Within DFT (PBEsol), Ag4CsK3O4 (Imm2) is found to have a ΔE_mix vs. I4/mmm CsAgO and I4/mmm KAgO of 17.59 meV per atom.

Within DFT (PBEsol), Ag2CsKO2 (Immm) is found to have a ΔE_mix vs. I4/mmm CsAgO and I4/mmm KAgO of 18.90 meV per atom.

Cs3KAg4O4 (Imm2) was studied in HSE06 hybrid DFT (remark: doubtful: it includes the strain energy of another functional's geometry), where its ΔE_mix vs. I4/mmm CsAgO and I4/mmm KAgO equals 12.94 meV per atom.